DFT results

| Crystal | Symmetry | Case | Theory | Remark | Result |
|---|---|---|---|---|---|
| L12 TiPt3 | - | - | PBEsol + Boltzmann transport with electron-phonon scattering | the same calculation in r2SCAN missed its lab check on Hall coefficients for a constant mean free path | ordinary RH at 295 K (low-field limit, negative if electron-like) 29.0 ×10⁻¹⁰ m³/C; Hall mobility limited by electron-phonon scattering at T = 295 K 210 cm²/Vs |
| tetragonal Mg2Ir5B2As | P4/mbm, tetragonal | DFT-r2SCAN optimised crystal structure | HSE06 + Boltzmann transport with a constant relaxation time | the same calculation in r2SCAN missed its lab check on Hall coefficients for a constant mean free path; may not be converged; so anisotropic that a polycrystal's value can lie far from the mean | normal Hall coefficient at 295 K (low field along a, negative for n-type conduction) 1.59 ×10⁻¹⁰ m³/C; ordinary part of the weak-field Hall coefficient at 295 K for H//c (RH < 0 if electron-like) -4.85 ×10⁻¹⁰ m³/C; direction-averaged ordinary low-field Hall coefficient RH at 295 K (negative for electrons) -0.557 ×10⁻¹⁰ m³/C |
| bcc Rb | - | - | PBEsol + Boltzmann transport with electron-phonon scattering | the same calculation in r2SCAN missed its lab check on Hall coefficients for a constant mean free path | ordinary RH at 295 K (low-field limit, negative if electron-like) -5.25 ×10⁻¹⁰ m³/C; Hall mobility limited by electron-phonon scattering at T = 295 K 38 cm²/Vs |
| orthorhombic YAlGe (yttrium aluminum germanide) | Cmcm, orthorhombic | r2SCAN-relaxed structure, a < c < b | r2SCAN with spin–orbit coupling + Boltzmann transport with a constant mean free path | the same calculation in r2SCAN missed its lab check; a component's sign depends on the scattering that is assumed; so anisotropic that a polycrystal's value can lie far from the mean | normal Hall coefficient at 295 K (low field along a, negative for n-type conduction) 0.639 ×10⁻¹⁰ m³/C; ordinary low-field Hall coefficient RH for B ∥ b at 295 K (negative for electrons) 0.250 ×10⁻¹⁰ m³/C; ordinary part of the weak-field Hall coefficient at 295 K for H//c (RH < 0 if electron-like) 10.9 ×10⁻¹⁰ m³/C; direction-averaged ordinary low-field Hall coefficient RH at 295 K (negative for electrons) 3.94 ×10⁻¹⁰ m³/C |
| Pt2Ga3 | P-3m1 | - | r2SCAN + Boltzmann transport with electron-phonon scattering | this method missed its lab check on Hall coefficients for a constant mean free path | normal Hall coefficient at 295 K (low field along a, negative for n-type conduction) 5.61 ×10⁻¹⁰ m³/C; ordinary part of the weak-field Hall coefficient at 295 K for H//c (RH < 0 if electron-like) 4.89 ×10⁻¹⁰ m³/C; direction-averaged ordinary low-field Hall coefficient RH at 295 K (negative for electrons) 5.37 ×10⁻¹⁰ m³/C; Hall mobility μH limited by electron-phonon scattering (T = 295 K, from orientationally averaged quantities) 24 cm²/Vs |
| hexagonal YCuAl intermetallic | P-62m, hexagonal | DFT-r2SCAN optimised crystal structure | HSE06 + Boltzmann transport with a constant mean free path | the same calculation in r2SCAN missed its lab check | normal Hall coefficient at 295 K (low field along a, negative for n-type conduction) 1.21 ×10⁻¹⁰ m³/C; ordinary part of the weak-field Hall coefficient at 295 K for H//c (RH < 0 if electron-like) 1.14 ×10⁻¹⁰ m³/C; direction-averaged ordinary low-field Hall coefficient RH at 295 K (negative for electrons) 1.19 ×10⁻¹⁰ m³/C |
| Ba3Ir4Ge16 | I4/mmm | r2SCAN structure | r2SCAN + Boltzmann transport with a constant mean free path | this method missed its lab check; a component's sign depends on the scattering that is assumed; the bands' parts of the mean Hall coefficient nearly cancel, so unequal scattering could change even its sign | normal Hall coefficient at 295 K (low field along a, negative for n-type conduction) 2.38 ×10⁻¹⁰ m³/C; ordinary part of the weak-field Hall coefficient at 295 K for H//c (RH < 0 if electron-like) -1.79 ×10⁻¹⁰ m³/C; direction-averaged ordinary low-field Hall coefficient RH at 295 K (negative for electrons) 0.987 ×10⁻¹⁰ m³/C |
| monoclinic Ca4Pd4Si3 (calcium palladium silicide) | C2/c, monoclinic | r2SCAN-relaxed structure, b < c < a | r2SCAN with spin–orbit coupling + Boltzmann transport with a constant mean free path | the same calculation in r2SCAN missed its lab check | direction-averaged ordinary low-field Hall coefficient RH at 295 K (negative for electrons) 2.73 ×10⁻¹⁰ m³/C |
| D022 TaNi3 | I4/mmm | r2SCAN structure | LAK + Boltzmann transport with a constant mean free path | the same calculation in r2SCAN missed its lab check | normal Hall coefficient at 295 K (low field along a, negative for n-type conduction) 1.83 ×10⁻¹⁰ m³/C; ordinary part of the weak-field Hall coefficient at 295 K for H//c (RH < 0 if electron-like) -0.013 ×10⁻¹⁰ m³/C; direction-averaged ordinary low-field Hall coefficient RH at 295 K (negative for electrons) 1.22 ×10⁻¹⁰ m³/C |
| tetragonal LaRhSi3 (lanthanum rhodium silicide) | I4mm, tetragonal | DFT-r2SCAN optimised crystal structure | LAK + Boltzmann transport with a constant relaxation time | the same calculation in r2SCAN missed its lab check on Hall coefficients for a constant mean free path | normal Hall coefficient at 295 K (low field along a, negative for n-type conduction) 1.25 ×10⁻¹⁰ m³/C; ordinary part of the weak-field Hall coefficient at 295 K for H//c (RH < 0 if electron-like) 4.20 ×10⁻¹⁰ m³/C; direction-averaged ordinary low-field Hall coefficient RH at 295 K (negative for electrons) 2.23 ×10⁻¹⁰ m³/C |
| SrPt2As2 | P21/c | r2SCAN structure, axes b < c < a | HSE06 + Boltzmann transport with a constant relaxation time | the same calculation in r2SCAN missed its lab check on Hall coefficients for a constant mean free path; a component's sign depends on the scattering that is assumed; so anisotropic that a polycrystal's value can lie far from the mean | direction-averaged ordinary low-field Hall coefficient RH at 295 K (negative for electrons) 5.74 ×10⁻¹⁰ m³/C |
| hexagonal Rh7B3 (rhodium boride) | P6_3mc, hexagonal | DFT-r2SCAN optimised crystal structure | r2SCAN with spin–orbit coupling + Boltzmann transport with a constant relaxation time | the same calculation in r2SCAN missed its lab check on Hall coefficients for a constant mean free path | normal Hall coefficient at 295 K (low field along a, negative for n-type conduction) -0.411 ×10⁻¹⁰ m³/C; ordinary part of the weak-field Hall coefficient at 295 K for H//c (RH < 0 if electron-like) 3.17 ×10⁻¹⁰ m³/C; direction-averaged ordinary low-field Hall coefficient RH at 295 K (negative for electrons) 0.781 ×10⁻¹⁰ m³/C |
| cubic Sb | Pm-3m, cubic | DFT-r2SCAN optimised crystal structure | r2SCAN + Boltzmann transport with a constant mean free path | this method missed its lab check; without dispersion, so weakly bound layers or chains may lie too far apart; the lattice has imaginary phonons at 295 K in one or more functionals; the bands' parts of the mean Hall coefficient nearly cancel, so unequal scattering could change even its sign | ordinary RH at 295 K (low-field limit, negative if electron-like) 0.194 ×10⁻¹⁰ m³/C |
| orthorhombic NbPSe | Immm, orthorhombic | structure optimized with r2SCAN, axes chosen so that c > b > a | r2SCAN + Boltzmann transport with a constant mean free path | this method missed its lab check; a component's sign depends on the scattering that is assumed; so anisotropic that a polycrystal's value can lie far from the mean | normal Hall coefficient at 295 K (low field along a, negative for n-type conduction) -1.23 ×10⁻¹⁰ m³/C; ordinary low-field Hall coefficient RH for B ∥ b at 295 K (negative for electrons) -7.44 ×10⁻¹⁰ m³/C; ordinary part of the weak-field Hall coefficient at 295 K for H//c (RH < 0 if electron-like) -4.34 ×10⁻¹⁰ m³/C; direction-averaged ordinary low-field Hall coefficient RH at 295 K (negative for electrons) -4.33 ×10⁻¹⁰ m³/C |
| tetragonal BaAg2Sn2 intermetallic | I4/mmm, tetragonal | DFT-r2SCAN optimised crystal structure | LAK + Boltzmann transport with a constant relaxation time | the same calculation in r2SCAN missed its lab check on Hall coefficients for a constant mean free path | normal Hall coefficient at 295 K (low field along a, negative for n-type conduction) 1.79 ×10⁻¹⁰ m³/C; ordinary part of the weak-field Hall coefficient at 295 K for H//c (RH < 0 if electron-like) -0.125 ×10⁻¹⁰ m³/C; direction-averaged ordinary low-field Hall coefficient RH at 295 K (negative for electrons) 1.15 ×10⁻¹⁰ m³/C |
| tetragonal TiIr | - | DFT-r2SCAN optimised crystal structure | r2SCAN + Boltzmann transport with a constant mean free path | this method missed its lab check; the lattice has imaginary phonons at 295 K in one or more functionals; the mean Hall coefficient's sign depends on the scattering that is assumed; the bands' parts of the mean Hall coefficient nearly cancel, so unequal scattering could change even its sign | normal Hall coefficient at 295 K (low field along a, negative for n-type conduction) 0.167 ×10⁻¹⁰ m³/C; ordinary part of the weak-field Hall coefficient at 295 K for H//c (RH < 0 if electron-like) -1.08 ×10⁻¹⁰ m³/C; direction-averaged ordinary low-field Hall coefficient RH at 295 K (negative for electrons) -0.251 ×10⁻¹⁰ m³/C |